DFT results

PBEsol + spin-orbit coupling run on MgAu2Ga (space group P63/mmc) finished: highest phonon energy = 30 meV
r2SCAN meta-GGA run on Mg4In2N (space group I41/amd) finished: highest phonon energy = 65 meV
PBEsol on HSE06 bands + spin-orbit coupling run on zinc-blende AlP (space group F-43m), holes (remark: The power factor isn't converged with the carriers' mesh of wavevectors) finished: highest phonon energy = 61 meV
r2SCAN meta-GGA run on TaGe (space group P213) finished: highest phonon energy = 35 meV